* bixbyite In<sub>2</sub>O<sub>3</sub>, Zr<sub>In</sub>–F<sub>i</sub> center, charge +1, spin 1/2, on the In site with 6 O at a mean 2.19 Å, about C1 symmetry, nucleus: O with 2 In at 2.13 to 2.33 Å, 1 Zr at 2.14 Å and 1 F at 2.23 Å, with the most spin: PBEsol on HSE06 geometries (remark: a lower, rearranged state exists) isotropic ¹⁷O HFCC -30.0 MHz, anisotropic part b of the ¹⁷O hyperfine interaction (A∥ = a<sub>iso</sub> + 2b) -94.8 MHz, oxygen-17 quadrupole coupling constant (QCC) -8.07 MHz, Voronoi atomic spin population ρ 0.629 electrons
* sapphire (Al<sub>2</sub>O<sub>3</sub>), Rh<sub>i</sub> center, charge +1, spin 1, about S6 symmetry, nucleus: O with 4 Al at 1.85 to 1.98 Å, 4.66 Å from the atom with the most spin, mean of 6 alike: DD-PBE0 on HSE06 geometries isotropic ¹⁷O HFCC -1.27 MHz, anisotropic part b of the ¹⁷O hyperfine interaction (A∥ = a<sub>iso</sub> + 2b) -0.27 MHz, oxygen-17 quadrupole coupling constant (QCC) 2.36 MHz, Voronoi atomic spin population ρ 0.003 electrons
* alpha-quartz SiO<sub>2</sub>, Ge<sub>Si</sub>–K<sub>i</sub> center, charge 0, spin 1/2, about C1 symmetry, nucleus: O with 1 Si at 1.59 Å and 1 Ge at 1.84 Å, 1.84 Å from the atom with the most spin: r²SCAN on HSE06 geometries (remark: this charge is never the stable one; in a test radical the isotropic part was over 25% off the all-electron value) isotropic ¹⁷O HFCC -141 MHz, anisotropic part b of the ¹⁷O hyperfine interaction (A∥ = a<sub>iso</sub> + 2b) -28.4 MHz
* baddeleyite-type HfO<sub>2</sub>, S<sub>O</sub>–W<sub>Hf</sub> center, charge -1, spin 3/2, on the O site with 3 Hf at a mean 2.08 Å, about C1 symmetry, nucleus: O with 1 W at 2.08 Å and 3 Hf at 2.08 to 2.19 Å, 2.08 Å from the atom with the most spin: r²SCAN on HSE06 geometries (remark: in a test radical the isotropic part was over 25% off the all-electron value) isotropic ¹⁷O HFCC -4.26 MHz, anisotropic part b of the ¹⁷O hyperfine interaction (A∥ = a<sub>iso</sub> + 2b) 1.71 MHz